First-principles data

Task: estimate the GAM result for CoFeLa [#74].
Answer: density of states within about 0.2 eV of the Fermi level 1.087 states/eV per atom, spin polarisation near the Fermi level -59.79 % and largest spin moment on one atom 2.663 μB

Task: estimate the r2SCAN result for ordered ZnSe₀.₈Te₀.₂ [#139].
Answer: density of states within about 0.2 eV of the Fermi level 0.249 states/eV per atom

Q: What does r2SCAN give for ordered Zr₀.₅Ti₀.₅Ir₃ [#225] (uniaxial [001] strain of -0.8%)?
A: The density of states within about 0.2 eV of the Fermi level is 0.696 states/eV per atom, the energy relative to the unstrained cell is 0.927 meV/atom and the uniaxial stress, positive in tension is -2.404 GPa.

Task: estimate the revTPSS result for CuIr [#221].
Answer: density of states within about 0.2 eV of the Fermi level 1.245 states/eV per atom, mean Fermi velocity 3.681 10⁵ m/s, spin polarisation near the Fermi level -6.37 % and largest spin moment on one atom 0.621 μB

Q: What does HSE06 give for Al₃InN₃Sb [#8]?
A: The density of states within about 0.2 eV of the Fermi level is 0.114 states/eV per atom.

Task: estimate the vdW-DF-cx result for TiMoCo [Imm2] (on the lattice of WMoCo).
Answer: density of states within about 0.2 eV of the Fermi level 1.133 states/eV per atom and mean Fermi velocity 2.395 10⁵ m/s

Q: What does rev-vdW-DF2 give for InPd₆Mg [#123]?
A: The density of states within about 0.2 eV of the Fermi level is 0.995 states/eV per atom.

Q: What does r2SCAN give for CuAgGaBO4 [I-4] (on the lattice of NaAgGaBO4)?
A: The density of states within about 0.2 eV of the Fermi level is 0.501 states/eV per atom.

Task: estimate the r2SCAN result for Gd₂B₃C₂ [#65] (uniaxial [001] strain of +0.75%).
Answer: density of states within about 0.2 eV of the Fermi level 0.258 states/eV per atom, spin polarisation near the Fermi level 4.88 % and largest spin moment on one atom 6.841 μB

Task: estimate the r²SCAN+rVV10 result for Ni₃Co [#187] ((0001)-plane biaxial strain: +1.5%).
Answer: density of states within about 0.2 eV of the Fermi level 1.206 states/eV per atom, mean Fermi velocity 2.902 10⁵ m/s, spin polarisation near the Fermi level -76.38 %, largest spin moment on one atom 2.000 μB, energy relative to the unstrained cell 7.160 meV/atom and mean in-plane stress, positive in tension 6.822 GPa
When unstrained Ni3Co (Fm-3m) is measured, the ordered moment is 1.9 μB (for Co, neutron diffraction).

Q: What does PBEsol give for Ga₆Al₂Y [#191] (remark: doubtful: the k-mesh, or the interpolation on it, may be too coarse)?
A: The density of states within about 0.2 eV of the Fermi level is 0.389 states/eV per atom.

Q: What does vdW-DF-cx give for AgV₅C₂ [#71]?
A: The density of states within about 0.2 eV of the Fermi level is 0.664 states/eV per atom.

Q: What does vdW-DF3-opt1 give for PbBaNCl [#25] (at p = 6 GPa)?
A: The density of states within about 0.2 eV of the Fermi level is 0.220 states/eV per atom and the mean Fermi velocity is 4.808 10⁵ m/s.

Q: What does r2SCAN give for MoN (molybdenum mononitride) [#62] (uniaxial [001] strain of -2.4%)?
A: The density of states within about 0.2 eV of the Fermi level is 0.373 states/eV per atom, the energy relative to the unstrained cell is 8.057 meV/atom and the uniaxial stress, positive in tension is -10.59 GPa.

Q: What does r2SCAN give for Sn₂Cu₃NiCo₂ [#6] (uniaxial [001] strain of +1%)?
A: The density of states within about 0.2 eV of the Fermi level is 0.546 states/eV per atom, the spin polarisation near the Fermi level is -30.55 % and the largest spin moment on one atom is 1.606 μB.

Task: estimate the r²SCAN+rVV10 result for GaIn₃N₃Sb [#156] (uniaxial [0001] strain of +1%).
Answer: density of states within about 0.2 eV of the Fermi level 0.171 states/eV per atom, energy relative to the unstrained cell 0.253 meV/atom and uniaxial stress, positive in tension 0.686 GPa

Task: estimate the r2SCAN result for ordered Hf₃Zr₀.₅Ti₀.₅N [#123].
Answer: density of states within about 0.2 eV of the Fermi level 0.832 states/eV per atom

Q: What does TASK give for ZnSnS [P3m1]?
A: The density of states within about 0.2 eV of the Fermi level is 0.304 states/eV per atom and the mean Fermi velocity is 8.787 10⁵ m/s.

Q: What does PBEsol give for Co5AlCu [I4mm]?
A: The density of states within about 0.2 eV of the Fermi level is 1.095 states/eV per atom, the spin polarisation near the Fermi level is -61.25 % and the largest spin moment on one atom is 1.685 μB.

Q: What does MS0 give for HfScMg [#107]?
A: The density of states within about 0.2 eV of the Fermi level is 0.700 states/eV per atom and the mean Fermi velocity is 2.995 10⁵ m/s.

Task: estimate the LDA result for ZrCo₂Si₂ [#139].
Answer: density of states within about 0.2 eV of the Fermi level 0.493 states/eV per atom

Task: estimate the PBEsol result for MoNiCuAl [P4mm].
Answer: density of states within about 0.2 eV of the Fermi level 0.504 states/eV per atom and mean Fermi velocity 4.773 10⁵ m/s

Task: estimate the PBEsol result for AgRh₈ [#139] (with the lattice vectors of Pt₈Ag).
Answer: density of states within about 0.2 eV of the Fermi level 1.609 states/eV per atom

Task: estimate the WC result for WRhBaO₆ [#149].
Answer: density of states within about 0.2 eV of the Fermi level 0.507 states/eV per atom, spin polarisation near the Fermi level -81.17 % and largest spin moment on one atom 0.596 μB

Task: estimate the r2SCAN result for AgZn₈ [#139].
Answer: density of states within about 0.2 eV of the Fermi level 0.331 states/eV per atom

Task: estimate the r2SCAN result for Cu3AuMg6 [Amm2].
Answer: density of states within about 0.2 eV of the Fermi level 0.266 states/eV per atom

Task: estimate the WC result for BaRhIrSn2 [I-4m2] (+2.4% biaxial strain in the (100) plane).
Answer: density of states within about 0.2 eV of the Fermi level 0.430 states/eV per atom

Q: What does mBEEF give for PdPtIr₂ [#123] (with the lattice vectors of Ir₂PtNi)?
A: The density of states within about 0.2 eV of the Fermi level is 0.931 states/eV per atom and the mean Fermi velocity is 4.719 10⁵ m/s.

Task: estimate the WC result for Ga₄AlLi₃La₂ [#115].
Answer: density of states within about 0.2 eV of the Fermi level 0.622 states/eV per atom

Q: What does r²SCAN+rVV10 give for Al₂CuRuCo [#99] (applied [001]–[100] shear of +3.6%)?
A: The density of states within about 0.2 eV of the Fermi level is 0.650 states/eV per atom, the energy relative to the unstrained cell is 6.940 meV/atom and the shear stress is 5.055 GPa.

Q: What does PBEsol give for PtFe₂ [#12] (at p = 9 GPa)?
A: The density of states within about 0.2 eV of the Fermi level is 0.892 states/eV per atom, the spin polarisation near the Fermi level is -23.41 % and the largest spin moment on one atom is 2.747 μB.

Q: What does PBEsol give for Co₃NbTi₂ [#38]?
A: The density of states within about 0.2 eV of the Fermi level is 1.326 states/eV per atom, the spin polarisation near the Fermi level is -27.89 % and the largest spin moment on one atom is 1.096 μB.